Task: estimate the DD-PBE0 on HSE06 geometries result for the Fe$_{Ga}$-B$_{Ga}$ complex in wurtzite gallium(III) nitride (P6$_{3}$mc) (charge +1, spin 3, about C1 symmetry, nucleus: Ga with 4 N at 1.93 to 1.95 Å, 5.5 Å from the atom with the most spin) (remark: a state with opposed spins is lower; not HSE06's ground state).
Answer: quadrupole coupling eQVzz/h of ⁶⁹Ga 12.7 MHz and net spin on the atom (in its Voronoi cell) -0.004 electrons

Task: estimate the PBEsol on HSE06 geometries result for Ir on Ga's site in beta-Ga2O3 (C2/m) (charge +2, spin 1, on the Ga site with 6 O at a mean 2.00 Å, about Cs symmetry, nucleus: Ga with 6 O at 1.91 to 2.11 Å, 3.13 Å from the atom with the most spin, mean of 2 alike).
Answer: quadrupole coupling eQVzz/h of ⁶⁹Ga 13.5 MHz and net spin on the atom (in its Voronoi cell) -0.002 electrons